formula; case; functional; remark; transition-state level on the energy profile, with the gas-phase reactant as zero [eV]
loss of one F atom from adsorbed SiH₂F₂ to the Ru(0001) surface, leaving SiH₂F* and F*; -; RPBE//rev-vdW-DF2; "the path may rise further; it probably has a faster way to split; only an estimate, as no saddle converged; a reactant or product has no intact minimum"; 0.22
elementary step MoF₆* → MoF₅* + F* on NH-covered Mo(110) with 10.7 preadsorbed NH per nm²; 1.12 nm² surface supercell; RPBE//rev-vdW-DF2; "any barrier to entering the layer is left out; DFT didn't follow the whole path"; 0.23
reaction Rh(EtCp)(chd)* → Rh(cyclo[C(CHCH3)CHCHCHCH])(chd)* + H* on Rh(111) precovered with 10.2 H per nm²; 1.57 nm² cell, chd: 1,3-cyclohexadiene; RPBE//rev-vdW-DF2; any barrier to entering the layer is left out; 1.36
the reaction CH3CH2CH3* → CH3CH2CH2* + H* on Si-terminated hexagonal MoSi2(10-11); -; RPBE//rev-vdW-DF2; -; 1.92